Simulation summary

At the transition-state theory on r²SCAN+rVV10 level, the reaction MoO2(acac)2 → MoO(acac)2* + O* (MoO2(acac)2 = bis(acetylacetonato)dioxomolybdenum) at a full inhibitor layer of butanethiol (bound by BuSH → C4H9S* + ½ H2; 6.1 per nm²) on bare tungsten(110) (cell footprint 1.48 nm², gas pressure set to 10 Pa) (remark: not checked against measurements; from a constrained structure, not a true saddle; the final products' energy is unknown; with estimated vibrations) shows a log10 of the net rate per site in s⁻¹, ignoring competing reactions (150 °C) of -68.1, a log10 of the net rate per site in s⁻¹, ignoring competing reactions (250 °C) of -56.2 and a log10 of the net rate per site in s⁻¹, ignoring competing reactions (350 °C) of -48.0. At the transition-state theory on rev-vdW-DF2//r²SCAN+rVV10 level, the reaction [C4H9S]* + HfCl4 → Cl* + [C4H9S]HfCl3 at a full inhibitor layer of butanethiol (bound by BuSH → C4H9S* + ½ H2; 7.0 per nm²) on bare Rh(111) (0.99 nm² cell, gas at 10 Pa) (remark: not checked against measurements; an inhibitor lifts off the surface, over an unknown barrier; from a constrained structure, not a true saddle; its electronic state is in doubt; r2SCAN+rVV10's magnetism here may be an artefact; the final products' energy is unknown; with estimated vibrations) shows a log10 of the net rate per site in s⁻¹, ignoring competing reactions (150 °C) of -43.8, a log10 of the net rate per site in s⁻¹, ignoring competing reactions (250 °C) of -35.5 and a log10 of the net rate per site in s⁻¹, ignoring competing reactions (350 °C) of -29.9. At the transition-state theory on r²SCAN+rVV10 level, the reaction [C5H6O2]H* + Hf(OtBu)4 → [C5H6O2]Hf(OtBu)3* + tBuOH (Hf(OtBu)4 = tetrakis(tert-butoxo)hafnium) at a full inhibitor layer of acetylacetone (enol) (bound by Hacac → C5H7O2* + ½ H2; 2.5 per nm²) on bare Ru(0001) (1.57 nm² cell, gas at 10 Pa) (remark: not checked against measurements; with estimated vibrations) shows a log10 of the net rate per site in s⁻¹, ignoring competing reactions (150 °C) of -4.0, a log10 of the net rate per site in s⁻¹, ignoring competing reactions (250 °C) of -3.4 and a log10 of the net rate per site in s⁻¹, ignoring competing reactions (350 °C) of -3.4. According to transition-state theory on r²SCAN+rVV10, the reaction WCl5 → WCl4* + Cl* at a full inhibitor layer of bis(dimethylamino)dimethylsilane (bound by SiMe2(NMe2)2 → SiC4H12N* + C2H6N*; 1.1 per nm²) on clean (100)-oriented TiN surface (cell footprint 1.78 nm², gas pressure set to 10 Pa) (remark: not checked against measurements; a higher saddle may lie on the way; its electronic state is in doubt; no saddle was found; the product can fall back, so it assumes a further step that takes 1 s; the products lie above the transition state; with estimated vibrations) has a log10 of the net rate per site in s⁻¹, ignoring competing reactions (250 °C) of -8.0, a log10 of the net rate per site in s⁻¹, ignoring competing reactions (400 °C) of -6.2 and a log10 of the net rate per site in s⁻¹, ignoring competing reactions (550 °C) of -5.1. According to transition-state theory on rev-vdW-DF2//r²SCAN+rVV10, the reaction Ru(dmbd)(CO)2* + H2 → Ru(dmbd)(CO)2(H2) (which leaves the surface) on amorphous MoO3 with 4.1 OH per nm² (a model of molybdenum's native oxide), carrying the product of Ru(dmbd)(CO)3 → Ru(dmbd)(CO)2* + CO (cell footprint 1.46 nm², gas pressure set to 10 Pa) (remark: not checked against measurements; a lower path may exist; a spin crossing wasn't calculated; a structure isn't fully relaxed; its electronic state is in doubt; no saddle was found; one patch of a glass that a learned potential made; the precursor's own reaction is doubtful) has a log10 of the net rate per site in s⁻¹, ignoring competing reactions (150 °C) of -6.9, a log10 of the net rate per site in s⁻¹, ignoring competing reactions (250 °C) of -4.1, a log10 of the net rate per site in s⁻¹, ignoring competing reactions (350 °C) of -2.3 and a log10 of the net rate per site in s⁻¹, ignoring competing reactions (450 °C) of -1.0. According to transition-state theory on r²SCAN+rVV10, the reaction [C6H5N]H* + Cu(hfac)2 → [C6H5N]Cu(hfac)* + Hhfac (Cu(hfac)2 = bis(hexafluoroacetylacetonato)copper) at a full inhibitor layer of aniline (bound by aniline → C6H6N* + ½ H2; 5.4 per nm²) on bare copper(111) (cell footprint 1.48 nm², gas pressure set to 10 Pa) (remark: not checked against measurements; a lower path may exist; crowded by its periodic images; from a constrained structure, not a true saddle; the final products' energy is unknown; with estimated vibrations) has a log10 of the net rate per site in s⁻¹, ignoring competing reactions (150 °C) of -58.6, a log10 of the net rate per site in s⁻¹, ignoring competing reactions (250 °C) of -47.6 and a log10 of the net rate per site in s⁻¹, ignoring competing reactions (350 °C) of -40.1. According to transition-state theory on ωB97M-V//r²SCAN+rVV10, the reaction O-H* + HfCl4 → O-HfCl3* + HCl at a full inhibitor layer of CF3C2H4SH (bound by CF3C2H4SH + OH* → C3H4SF3* + H2O; 3.3 per nm²), less one molecule per cell, on a-HfO$_{2}$ with an OH site density of 6.7 sites/nm² (cell footprint 1.19 nm², gas pressure set to 10 Pa) (remark: not checked against measurements; one patch of a glass that a learned potential made; with estimated vibrations) has a log10 of the net rate per site in s⁻¹, ignoring competing reactions (150 °C) of 1.8, a log10 of the net rate per site in s⁻¹, ignoring competing reactions (250 °C) of 3.7 and a log10 of the net rate per site in s⁻¹, ignoring competing reactions (350 °C) of 4.0. According to transition-state theory on optB88-vdW//r²SCAN+rVV10, the reaction MoF6 → MoF5* + F* at a full inhibitor layer of butylphosphonic acid (bound by BuPO3H2 + OH* → PC4H10O3* + H2O; 5.4 per nm²), less one molecule per cell, on amorphous Al2O3 with 7.2 OH per nm² (1.11 nm² cell, gas at 10 Pa) (remark: not checked against measurements; a higher saddle may lie on the way; an unconfirmed saddle; one patch of a glass that a learned potential made; the product can fall back, so it assumes a further step that takes 1 s; the reference layer relaxed to a lower form; the slab has a lower form; with estimated vibrations) has a log10 of the net rate per site in s⁻¹, ignoring competing reactions (250 °C) of -4.0. According to transition-state theory on ωB97M-V//r²SCAN+rVV10, the reaction O-[C3H9Si]* + Si(NCO)4 → O-Si(NCO)3* + [C3H9Si]NCO at a full inhibitor layer of (dimethylamino)trimethylsilane (bound by SiMe3(NMe2) + H* → SiC3H9* + C2H7N; 2.8 per nm²), less one molecule per cell, on a-SiO$_{2}$ with an OH site density of 4.1 sites/nm² (cell footprint 1.45 nm², gas pressure set to 10 Pa) (remark: not checked against measurements; one patch of a glass that a learned potential made; the slab has a lower form; with estimated vibrations) has a log10 of the net rate per site in s⁻¹, ignoring competing reactions (150 °C) of -19.5, a log10 of the net rate per site in s⁻¹, ignoring competing reactions (250 °C) of -16.3 and a log10 of the net rate per site in s⁻¹, ignoring competing reactions (350 °C) of -14.1. At the transition-state theory on r²SCAN+rVV10 level, the reaction N-H* + HfCp(NMe2)3 → N-Hf(C5H5)(NMe2)2* + HNMe2 (HfCp(NMe2)3 = (cyclopentadienyl)tris(dimethylamido)hafnium) on β-Si3N4(0001) with 6.0 Si-H and 6.0 NH per nm² (1.50 nm² cell, gas at 10 Pa) (remark: this method missed its lab check on sticking probabilities) shows a log10 of the net rate per site in s⁻¹, ignoring competing reactions (150 °C) of -16.5, a log10 of the net rate per site in s⁻¹, ignoring competing reactions (250 °C) of -14.4, a log10 of the net rate per site in s⁻¹, ignoring competing reactions (350 °C) of -13.0 and a log10 of the net rate per site in s⁻¹, ignoring competing reactions (450 °C) of -11.9. At the transition-state theory on optB88-vdW//r²SCAN+rVV10 level, the reaction [C4H9S]* + Ru(EtCp)2 → EtCp* + [C4H9S]Ru(EtCp) (Ru(EtCp)2 = bis(ethylcyclopentadienyl)ruthenium) at a full inhibitor layer of butanethiol (bound by BuSH → C4H9S* + ½ H2; 6.5 per nm²) on clean (110)-oriented NiAl surface (cell footprint 0.92 nm², gas pressure set to 10 Pa) (remark: not checked against measurements; a surface atom is drawn up, over an unknown barrier; an inhibitor lifts off the surface, over an unknown barrier; crowded by its periodic images; from a constrained structure, not a true saddle; the final products' energy is unknown; with estimated vibrations) shows a log10 of the net rate per site in s⁻¹, ignoring competing reactions (150 °C) of -41.4, a log10 of the net rate per site in s⁻¹, ignoring competing reactions (250 °C) of -33.6 and a log10 of the net rate per site in s⁻¹, ignoring competing reactions (350 °C) of -28.2. At the transition-state theory on optB88-vdW//r²SCAN+rVV10 level, the reaction [C4H9S]* + Ru(EtCp)2 → EtCp* + [C4H9S]Ru(EtCp) (Ru(EtCp)2 = bis(ethylcyclopentadienyl)ruthenium) at a full inhibitor layer of butanethiol (bound by BuSH → C4H9S* + ½ H2; 5.0 per nm²) on Mo(110), with half a layer of O in threefold hollows (2×1) (1.82 nm² cell, gas at 10 Pa) (remark: not checked against measurements; a product has no bond to the surface, and might desorb; no saddle was found; the products lie above the transition state; with estimated vibrations) shows a log10 of the net rate per site in s⁻¹, ignoring competing reactions (150 °C) of -34.1, a log10 of the net rate per site in s⁻¹, ignoring competing reactions (250 °C) of -26.7 and a log10 of the net rate per site in s⁻¹, ignoring competing reactions (350 °C) of -21.8. At the transition-state theory on r²SCAN+rVV10 level, the reaction [C5H4N]* + HfCl4 → Cl* + [C5H4N]HfCl3* at a full inhibitor layer of pyridine (bound by pyridine → C5H4N* + H*; 3.8 per nm²), less one molecule per cell, on bare C54-phase TiSi$_{2}$(001) (cell footprint 1.57 nm², gas pressure set to 10 Pa) (remark: not checked against measurements; a lower path may exist; from a constrained structure, not a true saddle; the product can fall back, so it assumes a further step that takes 1 s; the slab has a lower form; the top may be a constrained point on the way into the layer; with estimated vibrations) shows a log10 of the net rate per site in s⁻¹, ignoring competing reactions (150 °C) of -22.9, a log10 of the net rate per site in s⁻¹, ignoring competing reactions (250 °C) of -18.5 and a log10 of the net rate per site in s⁻¹, ignoring competing reactions (350 °C) of -15.6. At the transition-state theory on optB88-vdW//r²SCAN+rVV10 level, the reaction MoH(C5H5)2* + H2 → MoH2(C5H5)* + CpH on amorphous TiO2 with 4.1 OH per nm², carrying the product of O-H* + MoCp2H2 → O-MoH(C5H5)2* + H2 (1.46 nm² cell, gas at 10 Pa) (remark: not checked against measurements; a lower path may exist; one patch of a glass that a learned potential made; the adsorbed and transition states count from slightly different forms of the surface; the reference surface relaxed to a lower form; the surface rearranged as it relaxed; with estimated vibrations) shows a log10 of the net rate per site in s⁻¹, ignoring competing reactions (150 °C) of -16.3, a log10 of the net rate per site in s⁻¹, ignoring competing reactions (250 °C) of -12.7, a log10 of the net rate per site in s⁻¹, ignoring competing reactions (350 °C) of -10.3 and a log10 of the net rate per site in s⁻¹, ignoring competing reactions (450 °C) of -8.5. According to transition-state theory on optB88-vdW//r²SCAN+rVV10, the reaction Hf(NEtMe)4 → C12H31HfN4* + H* (by C-H scission; Hf(NEtMe)4 = tetrakis(ethylmethylamido)hafnium) on disordered RuO2 layer on Ru(0001), with 3.8 OH per nm² (a model of ruthenium's native oxide) (1.57 nm² cell, gas at 10 Pa) (remark: r2SCAN+rVV10 missed its lab check on sticking probabilities; a lower, reacted state exists; a structure isn't fully relaxed; includes a change of the surface's moments; includes a rearrangement of the surface; its electronic state is in doubt; one patch of a glass that a learned potential made; the product can fall back, so it assumes a further step that takes 1 s) has a log10 of the net rate per site in s⁻¹, ignoring competing reactions (150 °C) of 1.8, a log10 of the net rate per site in s⁻¹, ignoring competing reactions (250 °C) of 1.4, a log10 of the net rate per site in s⁻¹, ignoring competing reactions (350 °C) of 1.1 and a log10 of the net rate per site in s⁻¹, ignoring competing reactions (450 °C) of -0.3.